First-principles data

At the r²SCAN+rVV10 level, NdSe2 (#14) shows a volume of 24.8 Å3/atom.